Zn3SSeTe (P3m1) by GGA-PBE -> lattice parameter a 4.097 Å, unit cell dimension c 10.04 Å, mass per unit volume 4.947 g/cm³, mean nearest-neighbour (NN) spacing 2.456 Å
Al6PAs3Sb2 (P3m1), at 4 GPa by GGA-PBE -> lattice parameter a 4.049 Å, unit cell dimension c 20.07 Å, mass per unit volume 3.852 g/cm³, mean nearest-neighbour (NN) spacing 2.452 Å, minimum first-shell distance around Al 2.354 Å, distance from aluminum to the furthest atom in its first coordination sphere 2.636 Å